Computed values

[DFT-PBEsol] Cu at the bcc Mo Σ9 (221)[1-10] symmetric tilt GB, one solute atom per 0.89 nm² (remark: only its sign in r2SCAN was checked against measurements): solute-induced change in the work of separation per solute atom in the Rice-Wang model, lowest-energy site on either fracture surface (negative = embrittling) = -0.21 eV
[B2GP-PLYP-D3(BJ)//ωB97X-D3(BJ)] gas-phase dissociative electron attachment e⁻ + Ru(allyl)(cod) → Ru(cod) + allyl⁻, cod: 1,5-cyclooctadiene (remark: not checked against measurements): reaction threshold energy from thermochemistry at 0 K = 2.30 eV